First-principles data

| crystal | space group | system | method | remark | result |
|---|---|---|---|---|---|
| Zn8S5SeTe2 | P3m1 | neutral Zn vacancy (site 3 of 8), 48-atom cell | DFT-PBEsol | doubtful | net spin moment of the cell 0.460 μB; largest spin moment on one atom 0.048 μB |
| SnPtS4 | P-3m1 | neutral S vacancy (site 1 of 4), 36-atom cell, from the pure elements | r2SCAN+D3(BJ) | - | formation energy 2.01 eV |
| CoPbO6At | P312 | - | PET-MAD-S 1.6 (machine-learned potential) | without LO-TO splitting | highest zone-center phonon frequency 578 cm⁻¹ |
| Hf<sub>2</sub>ZrCr<sub>2</sub>N<sub>5</sub> | R-3m, rhombohedral | - | BEEF-vdW | - | density of states within about 0.4 eV of the Fermi level 0.314 states/eV per atom; spin polarisation near the Fermi level -8.77 %; largest spin moment on one atom 2.381 μB |
| Ba2VO4 | I4/mmm | - | sX-LDA | - | largest spin moment on one atom 1.103 μB |
| SrIrZn<sub>2</sub> | R-3m, rhombohedral | - | hybrid DFT (HSE06) | - | density of states within about 0.2 eV of the Fermi level 0.429 states/eV per atom; mean Fermi velocity 5.592 10⁵ m/s |
| Ga<sub>2</sub>AlN<sub>3</sub> (110) | C222<sub>1</sub>, orthorhombic | film 12.7 angstroms in thickness | r2SCAN+D3(BJ)-ATM+SOC | doubtful: it includes the strain energy of another functional's geometry | surface energy 3.87 J/m² |
| La<sub>4</sub>CoBi<sub>2</sub> (100) | I4/mmm, tetragonal | film 12.4 angstroms in thickness | HISS | doubtful: it includes the strain energy of another functional's geometry | surface energy 0.72 J/m² |